Calculations on Ge4 Ni1 Pd2 (R3̄m) with DFT-PBEsol yield a lowest q = 0 optical phonon frequency ν_opt (minus sign if imaginary) of 59.91 cm-1.
Calculations on Co2 Ir1 Ni1 (I4/mmm) with PET-OMat-S (machine-learned potential) yield a lowest q = 0 optical phonon frequency ν_opt (minus sign if imaginary) of 160.4 cm-1.
With MACE-MPA-0 (machine-learned potential), we obtain for Cd1 Ge1 In2 Sb4 (I4̄2m) a lowest q = 0 optical phonon frequency ν_opt (minus sign if imaginary) of 34.12 cm-1.
With PET-OMat-S (machine-learned potential), we obtain for Ca1 Pb4 Se5 (I4/m) a lowest q = 0 optical phonon frequency ν_opt (minus sign if imaginary) of 42.15 cm-1.
Calculations on Si1 Y2 Zn1 (P4/mmm) with DFT-r2SCAN yield a lowest q = 0 optical phonon frequency ν_opt (minus sign if imaginary) of 70.97 cm-1.
With DFT-PBEsol, we obtain for Ca1 F1 O1 (C2/m) a lowest q = 0 optical phonon frequency ν_opt (minus sign if imaginary) of 145.1 cm-1, an ε∞ (isotropic average) of 2.752 and a long-wavelength index of refraction (isotropic average) of 1.659.
With GAM, we obtain for S1 Sb1 Sc2 (R3̄m) a lowest q = 0 optical phonon frequency ν_opt (minus sign if imaginary) of 133.2 cm-1.
With PET-MAD-S 1.6 (machine-learned potential), we obtain for Al5 Ta1 W2 (P4/mmm) a lowest q = 0 optical phonon frequency ν_opt (minus sign if imaginary) of 73.17 cm-1.